DFT (r2SCAN) predicts that an O atom (bonded to 1 Ga and 2 Zn; 3.27 Å from the defect) at an O vacancy holding two H (charge +2; as one H on metal and a hydroxyl; the missing O was bonded to 1 In, 1 Ga and 1 Zn; nearest metals Ga at 1.8 Å, In at 2.1 Å, Zn at 2.6 Å, Ga at 3.1 Å and Zn at 3.8 Å) in InGaZnO4 in a low-density amorphous state at 4.75 g/cm³ (remark: not checked against measurements; a learned potential made the glass; without the cell's charged background, about 0.2 eV higher per unit of positive charge; with the core hole its sign may differ) has an initial-state O 1s core-level binding energy shift relative to the O average in the defect-free film of 0.09 eV and an initial-state ΔBE(O 1s) vs. the same atom without the defect of 0.26 eV.